Mg4PbSiO8 (F-43m, cubic) was studied in PBE0, where its calculated band-gap energy equals 4.14 eV.

Within DFT (LDA), yavapaiite-type BaSnP2O8 (uniaxial ε_[001] = +2.4%, ε⊥ = 0) (remark: doubtful: it includes the strain energy of another functional's geometry) is found to have an elastic strain energy of 6.281 meV atom⁻¹.

ScPb2TaO6 (Pmm2, orthorhombic) was studied in DFT-PBEsol, where its unit cell dimension a equals 4.032 Å, its lattice constant b equals 5.769 Å, its unit-cell parameter c equals 5.844 Å, its ρ_calc equals 8.996 g/cm3 and its average nearest-neighbor distance equals 2.081 Å.

ordered Mg0.5Zn0.5S0.5Se0.5 (P3m1, trigonal) ((0001) in-plane biaxial strain of +2%) was studied in DFT-r2SCAN, where its calculated band-gap energy equals 2.26 eV.

Within RPBE, an isolated sheet of CrGaS2I2 (remark: doubtful) is found to have an ionization potential (IP) of 5.62 eV.

Within HSE03, ordered BaHf0.5Zr0.5O3 (P4/mmm, tetragonal) is found to have a calculated smallest valence-to-conduction band gap at the same k-point of 4.809 eV.

Within DFT-PBEsol, MnRu2Ge (Fm-3m, cubic) (remark: not the ground state; without LO-TO splitting) is found to have a top zone-centre optical mode of 255 1/cm.

ZrTa2N3 (P-3m1, trigonal) was studied in WC, where its DOS within ~0.2 eV of EF equals 0.389 states/eV per atom.

CeC3O6H3 (R3m, rhombohedral) was studied in DFT-PBEsol, where its spin polarization ratio near the Fermi energy equals 91.84 % and its largest on-site spin moment equals 0.955 Bohr magnetons.

Within MACE-MPA-0 (machine-learned potential), ordered Ge0.2Si0.8 (R-3m, rhombohedral) is found to have a heat of formation of 0.01 eV per atom.

Within PET-OMAD-S (machine-learned potential), ThCr2Si2-type LaPd2As2 ((001) in-plane biaxial strain of -1%) is found to have a lowest optical phonon frequency at Γ (imaginary shown as negative) of 49.70 1/cm.

Na3Li5CrO6 (P6_3cm, hexagonal) was studied in DFT-r2SCAN, where its largest on-site spin moment equals 1.860 Bohr magnetons.

Within DFT-PBE, baddeleyite-type hafnia (remark: doubtful) is found to have a distance from hafnium to the closest atom in its first coordination shell of 2.060 Å.

Within SevenNet-l3i5+D3(BJ) (machine-learned potential), CuAu-I ordered InGaAs2 (P-4m2) is found to have a lowest optical phonon frequency at Γ (imaginary shown as negative) of 65.02 1/cm.

Within DFT-r2SCAN, a sheet of In6Se5S (+1% biaxial strain in its plane) is found to have an ionization potential (IP) of 6.19 eV.

Within PBE+D3(BJ), ordered GaTe0.5Se0.25S0.25 (P3m1, trigonal) is found to have an elastic modulus C33 of 33.86 GPa and an elastic modulus C44 of 9.98 GPa.

GeSb2O6 (R3, rhombohedral) (with the lattice vectors of SnSb2O6) was studied in DFT-PBEsol, where its incompressibility equals 40 GPa.

An isolated sheet of ZnGeSe3 was studied in DFT-r2SCAN, where its calculated band-gap energy equals 0.00 eV.

Within MACE-MPA-0 (machine-learned potential), Mg4Zn3O7 (C2/m, monoclinic) (ordering with C2/m symmetry, 43% of pairs unlike) is found to have a heat of formation of -2.23 eV per atom.

Within EAM (force field), Fe5Co4Ni (P4/mmm, tetragonal) is found to have a modulus of rigidity (Hill average) of 62.71 GPa, a Hill-averaged Young's modulus of 168.0 GPa, an elastic modulus C11 of 203.1 GPa, an elastic modulus C12 of 160.1 GPa, an elastic modulus C13 of 160.1 GPa and an elastic modulus C33 of 202.9 GPa.

WReS2Se2 (P3m1, trigonal) was studied in PBE+D3(BJ), where its heat of formation equals -0.51 eV per atom.

ordered Hf0.25Ti0.75O2 (C222, orthorhombic) (at 8 gigapascals) was studied in DFT-PBEsol, where its unit cell dimension a equals 5.379 Å, its lattice constant b equals 9.567 Å, its unit-cell parameter c equals 5.388 Å, its ρ_calc equals 5.391 g/cm3, its average nearest-neighbor distance equals 1.920 Å and its distance from oxygen to the closest atom in its first coordination shell equals 1.891 Å.

Within PBE+U, Li4EuLu3Sn4 (P6_3mc, hexagonal) is found to have a largest on-site spin moment of 6.740 Bohr magnetons.

Within MACE-MPA-0 (machine-learned potential), Ge2BiSbTe5 (Cm, monoclinic) is found to have a heat of formation of -0.12 eV per atom.

Within DFT-PBE, brownmillerite-type Sr2In2O5 (-1% strain applied along the [001] axis) is found to have a largest O–ligand distance in the first coordination shell of 2.150 Å and a mean transverse strain ε_trans of 0.280 %.

palladium silicide (Fm-3m, cubic) was studied in DFT-PBEsol, where its DOS within ~0.2 eV of EF equals 0.604 states/eV per atom and its mean Fermi speed equals 5.530 10⁵ m/s.

Within HSEsol, an isolated sheet of HfSnSSe3 (remark: doubtful: the step to a band edge, which was taken from another method's bands, may not hold here) is found to have a calculated band-gap energy of 0.16 eV.

hafnium monosilicide (Pnma, orthorhombic) (with the lattice vectors of TiSi) was studied in DFT-PBE, where its average nearest-neighbor distance equals 2.473 Å and its mean Hf-site bond distance (CN = 7) equals 2.631 Å.

In3Al2BP6 (Cm, monoclinic) was studied in SevenNet-0 (machine-learned potential), where its lowest optical phonon frequency at Γ (imaginary shown as negative) equals 40.17 1/cm.

Within GFN1-xTB (tight binding), ordered Sn0.125Ge0.25Si0.625 (P3m1, trigonal) ((0001) in-plane biaxial strain of -1.6%) is found to have a cell volume per atom of 23.0 Å3/atom.

Within AM05, Fe3Co2Mn (P-3m1, trigonal) (+2% biaxial strain in (10-10), no Poisson relaxation) is found to have a DOS within ~0.2 eV of EF of 0.994 states/eV per atom, a spin polarization ratio near the Fermi energy of 28.92 % and a largest on-site spin moment of 2.621 Bohr magnetons.

Within r2SCAN+SOC, Zr8Mo4CN3 (P-3m1) (at 16 GPa) is found to have a DOS within ~0.4 eV of EF of 0.810 states/eV per atom.